As measured, ZnSe (P63mc) has a band gap of 2.83 eV (wurtzite). PBE0@PBE predicts that wurtzite ZnSe has a calculated Eg^dir of 2.928 eV. DFT (r2SCAN) predicts that monoclinic Sc4In3N7 in Cm has a calculated Eg^dir of 2.165 eV. MS2 predicts that tetragonal KBiZr2O6 in P4/mmm has a calculated Eg^dir of 2.803 eV. DFT (PBEsol) gives Ge2ZrTiO6 in I4mm a calculated Eg^dir of 2.588 eV.